Calculated properties

* Ge3 N8 Si2 Sn1 in Pm: PBE mean atomic volume 12.6 Å³ per atom